Calculated properties

* rutile titanium dioxide (space group P42/mnm, tetragonal), Ir_Ti, charge 0, spin 1/2, about C2h symmetry, nucleus: Ti with 6 O at 1.92 to 1.99 Å, 3.59 Å from the atom with the most spin, mean of 4 alike: r²SCAN on HSE06 geometries (remark: not checked against measurements) quadrupole coupling constant eQV_zz/h for titanium-47 -17.2 MHz